Co3Rh2NiAl6 [Immm, orthorhombic]
functional: DFT (PBEsol)
energy of mixing from Rh5NiAl6 and Co5NiAl6 in the Immm structure: 17.08 meV/atom